Calculated properties

Y$_5$Ga$_3$ (C2/m, monoclinic) by r²SCAN → mean interband contribution to Im ε between 800 and 2500 nm 32.4, ⟨σ$_{abs}$⟩/V over the 700–1350 nm band for a small sphere in H₂O 6.1 μm² per μm³, ⟨σ$_{abs}$⟩/V over the 400–700 nm band for a small sphere in H₂O 21.2 μm² per μm³